Computed values

Task: estimate the r2SCAN result for the (211) surface plane of NbC (Fm-3m) (15.6 Å slab, relaxed in the 1×1 cell, a cut that shares one atomic plane's atoms between the two sides, with C outermost on one side and Nb on the other) (remark: may depend on the slab's thickness; r2SCAN probably overstates the clean faces' magnetism).
Answer: work function Φ (on the side cut with C outermost) 4.81 eV and work function Φ (on the side cut with Nb outermost) 3.94 eV

Q: What does ωB97X-D3(BJ) give for the gas-phase oxidative addition Rh(C2H4)Cp + SiH2Cl2 → Rh(SiH2Cl)(C2H4)CpCl?
A: The first reactant's Hirshfeld charge on rhodium is 0.31 e, the Si–Cl bond length (reacting bond, second reactant) is 2.04 angstrom, the BO_Mayer(Si–Cl) of the reacting bond in reactant 2 is 1.18 and the Hirshfeld partial charge on the Si atom of the second reactant is 0.35 e.

Task: estimate the one-shot HSE06 on r²SCAN+rVV10 orbitals and geometries result for a freestanding (-111)-oriented monoclinic HfO₂ (P21/c) thin film with a thickness of 3 cation layers (with 4 × (O replaced by 2 F) on each face per 44 Å² cell) (remark: not checked against measurements).
Answer: E_surf (mean of both faces, relative to the crystal and free HF and H2O at 0 K) -0.94 J/m², total energy referenced to the monoclinic (P21/c) bulk crystal and isolated HF and H₂O at T = 0 K -424.6 meV per cation, E(products) − E(reactants) per O replaced by 2 F when the clean slab reacts with HF and liberates H₂O -1.407 eV and IE shift vs. bare film (from bulk Ev, avg. of both faces) 2.60 eV

Task: estimate the r²SCAN+rVV10 with HSE06 band edges result for the Agᵢ defect in romarchite (SnO) (in the growth that favours it most, with chemical potentials relative to the elements of 0 eV for Ag) (remark: an unsure finite-size correction; a lower state may be missing; not checked against measurements).
Answer: defect formation energy of the +1 charge state for EF at the valence band edge 2.10 eV and formation energy with the Fermi level at midgap 2.23 eV

Q: What does harmonic transition-state theory on r²SCAN+rVV10//rev-vdW-DF2 give for the reaction Al(C2H5)2I* → Al(C2H5)2* + I* on Al-terminated θ-CuAl2(001) (remark: the same calculation in rev-vdW-DF2 missed its lab check on barriers)?
A: The decadic logarithm of the forward rate coefficient in s⁻¹ at 200 °C is 10.0, the decadic logarithm of the forward rate coefficient in s⁻¹ at 300 °C is 10.4, the decadic logarithm of the forward rate coefficient in s⁻¹ at 400 °C is 10.7, the log10(k_rev/s⁻¹) at 300 °C, per site at unit coverages is 10.8 and the log10 of the reaction probability per incident gas molecule at 300 °C is 0.0.

Task: estimate the RPA@PBEsol//r²SCAN+rVV10 result for SiMe3(OMe) adsorbed on hydroxylated α-Al2O3(0001), with 15.3 bridging OH per nm² (coverage 0.73 per nm², intact) (remark: not checked against measurements).
Answer: adsorbate binding energy Eb (more negative = stronger binding) -0.50 eV

Task: estimate the rev-vdW-DF2 result for few-layer MoS₂ (N = 4, stacking order AbA BcB AbA BcB) (sites lettered from the bottom, anions in capitals) (remark: not checked against measurements).
Answer: difference in mean electrostatic potential at the atomic sites (layer 2 minus layer 1, counted from the bottom) -51.2 mV, difference in mean electrostatic potential at the atomic sites (layer 3 minus layer 2, counted from the bottom) 60.2 mV and difference in mean electrostatic potential at the atomic sites (layer 4 minus layer 3, counted from the bottom) -70.1 mV

Q: What does scalar-relativistic MP2 give for the Kr–Ag pair (neutral atoms, isolated) (lowest electronic state found, relative to the separate atoms) (remark: not checked against measurements)?
A: The E_int at R = 1.8 Å is 6.688 eV, the E_int at R = 2 Å is 3.002 eV, the E_int at R = 2.2 Å is 1.395 eV, the E_int at R = 2.4 Å is 0.674 eV, the E_int at R = 2.6 Å is 0.334 eV and the E_int at R = 2.8 Å is 0.165 eV.

Task: estimate the PBEsol result for the (102)[010] symmetric tilt grain boundary in rutile TiO2 (remark: not checked against measurements; may depend on the cell's size).
Answer: grain-boundary energy, γGB 0.811 J/m²

Q: What does r²SCAN-D4/SMD//B3LYP-D4 give for the oxidation of the Si–Ge linkage in the SiGe model compound SiH(GeH₃)₂–GeH₃ with AcOOH in H2O (3 further explicit waters, etchant at 1 mol/L, multistep oxidation) (remark: this method missed its lab check; the change with temperature is unreliable; ωB97M-V's barriers for Ge and SiGe are far above those from measured etch rates)?
A: The per-bond log10 TST rate (rate in s⁻¹) for 1 M etchant at T = 80 °C is -1.2.

Q: What does rev-vdW-DF2 give for Ge substituting for one Mo atom at a depth of 4.1 Å in Si-terminated Mo₃Si(110) (remark: this method missed its lab check on pure metals)?
A: The substitutional energy of Ge at the Mo site (μ_Ge and μ_Mo from the pure solids) is 1.69 eV.

Q: What does RPBE//rev-vdW-DF2 give for decomposition of surface-bound CCCC to surface CCC and a C adatom on Si-terminated tetragonal MoSi₂(112)?
A: The barrier height from the adsorbed reactant to the transition state is 1.71 eV.

Q: What does r²SCAN+rVV10 give for wurtzite-type AlN with magnesium substituted on 8.33% and zirconium on 8.33% of the cation sites ((0001) film at 0% biaxial strain, one quasi-random Al40Mg4Zr4N48 cell) (remark: this method missed its lab check)?
A: The ordinary component of the high-frequency dielectric tensor, E ⊥ c is 4.57 and the εzz^∞ (z ∥ c) is 4.82.

Task: estimate the PBEsol result for the band of the antisymmetric deformation of CH3 bonded to N (mixed with the antisymmetric deformation of CH3 bonded to C; 6 modes per cell) at the reacting site after the step N-H* + Hf(NEtMe)4 → N-Hf(NEtMe)3* + HNEtMe on SiO₂(101) (α-cristobalite, 4.9 NH₂/nm²) (1.6 nm² cell) (remark: not checked against measurements; one of several forms of this termination; the product may have lower forms).
Answer: out-of-plane IR intensity per cell 6.2 km/mol

Q: What does rev-vdW-DF2 give for an ordered monolayer of the phosphonic acid C18H39O3P (R-PO(OH)2 → RPO3H* + H*, R = octadecyl, H* on a surface anion) on bare rutile SnO2(110) (3.11 molecules per nm², 2 per cell) (remark: sensitive to the slab's thickness; a proton has passed between the heads, so the equation gives their average form)?
A: The number of tail bonds in the gauche conformation is 0 per cell, the mean molecule–substrate bond count is 1.5 per molecule and the mean bonding distance between oxygen in the molecule and tin in the surface is 2.10 angstrom.

Task: estimate the r²SCAN+rVV10 result for the reaction Si-H + H2O → Si-OH + H2 of one molecule with one Si-H bond in Si₅₂N₅₆H₁₆ model of Si-rich a-SiN:H with 13% hydrogen content (at one 1.48 Å bond picked as typical, with the attacked Si bonded to 1 H, 2 N and 1 Si, and the leaving H to 1 Si) (remark: barely checked against measurements; the glass is a bond-switching model; probably about 0.2 eV too low, to judge by coupled cluster on molecules).
Answer: transition-state energy relative to the gas-phase molecule and pristine glass 1.30 eV and E_act with respect to the molecule's most favorable state next to the bond 1.47 eV

Q: What does optB86b-vdW give for polar α-In₂Se₃-type monolayer Al₂Te₃ covered with a monolayer of InSe (1×1 on 1×1 cells, the polar layer strained to fit, the polar layer's dipole towards InSe, which lies on its fourfold side) (remark: not checked against measurements; rough, as the gap is nearly or fully closed)?
A: The conduction band offset of InSe relative to the polar layer is -0.883 eV and the conduction-band minimum (CBM) energy of InSe, with the vacuum level below the polar layer set to zero is -5.496 eV.

Task: estimate the r²SCAN+rVV10//rev-vdW-DF2 result for the reaction CH2CHCHC* → CHCHCHC* + H* on Rh(211) (remark: the same calculation in rev-vdW-DF2 missed its lab check; the slab's lower magnetic state isn't used).
Answer: barrier height from the adsorbed reactant to the transition state 0.54 eV

Task: estimate the HSE06 on r²SCAN geometries result for an In atom (neighbours O at 2.08, 2.12, 2.12, 2.15 and 2.53 Å; nearest metal Ga at 3.07 Å; 4.18 Å from the defect) at an O vacancy (charge +1; the missing O was bonded to 1 In, 1 Ga and 2 Zn; nearest metals Zn at 1.9 Å, Zn at 1.9 Å, In at 2.2 Å, Ga at 2.9 Å and Ga at 3.6 Å) in amorphous InGaZnO_x (In/Ga/Zn molar ratio 1/1/2) (remark: a learned potential made the glass; it may ionize in a larger cell; this form is never the stable one in HSE06).
Answer: atomic s spin population ρs in the PAW sphere 0.003 electrons, p-electron spin moment of the atom within its PAW sphere 0.001 electrons and local d spin magnetization in the PAW sphere 0.000 electrons

Task: estimate the transition-state theory on optB88-vdW//r²SCAN+rVV10 result for the reaction SiMe3Cl → C3H8ClSi* + H* (by C-H scission; SiMe3Cl = chlorotrimethylsilane) on bare Ru(0001) (1.01 nm² cell, gas at 10 Pa) (remark: r2SCAN+rVV10 missed its lab check on sticking probabilities; assumes that the H is carried off).
Answer: log10 of the net rate per site in s⁻¹ at 150 °C, ignoring competing reactions 2.0, log10 of the net rate per site in s⁻¹ at 250 °C, ignoring competing reactions 1.7, log10 of the net rate per site in s⁻¹ at 350 °C, ignoring competing reactions 1.6 and log10 of the net rate per site in s⁻¹ at 450 °C, ignoring competing reactions 1.5

Task: estimate the r2SCAN result for an O atom (bonded to 3 Ga; 3.08 Å from the defect) (the 2nd highest in coupling of 3 such) at an O vacancy (charge 0; the missing O was bonded to 3 Ga; nearest metals Ga at 1.3 Å, Ga at 1.8 Å, Ga at 1.9 Å, Ga at 3.2 Å and Ga at 3.4 Å) in amorphous-phase Ga₂O₃ (remark: such values missed their lab check; a learned potential made the glass; includes a lasting rearrangement of the glass).
Answer: ¹⁷O quadrupole coupling constant (C_Q) 5.89 MHz and quadrupolar asymmetry parameter ηQ 0.27

Task: estimate the r2SCAN result for an O atom (bonded to 1 In and 3 Zn; 2.87 Å from the defect) at interstitial H (charge -1; as H on metal; nearest metals Zn at 1.7 Å, In at 1.9 Å, Zn at 2.5 Å, Zn at 3.2 Å and In at 3.3 Å) in amorphous ternary oxide containing indium and zinc in a mole ratio of 1 to 1 (remark: not checked against measurements; a learned potential made the glass; usually not the lowest form at this charge; without the cell's charged background, about 0.2 eV higher per unit of positive charge; with the core hole its sign may differ).
Answer: initial-state ΔBE(O 1s) vs. the O mean in the defect-free film -0.10 eV and initial-state O 1s core-level shift (CLS) from the same atom's binding energy in the pristine structure -0.17 eV

Task: estimate the rev-vdW-DF2 result for gaseous Hf(hmds)2Cl2 (from the crystal with space group P212121, 4 formula units per primitive cell, hypothetical packing copied from the Ti analogue).
Answer: dipole moment 2.74 D, mean Hf-Cl bond length 2.350 angstrom and mean Hf-N bond length 2.028 angstrom

Task: estimate the CCSD(T)//ωB97X-D3(BJ) result for the gas-phase ion-pair formation e⁻ + ZrCp(NH2) → Zr(NH2)⁺ + Cp⁻ + e⁻ (remark: not checked against measurements).
Answer: thermodynamic threshold energy at 0 K 8.92 eV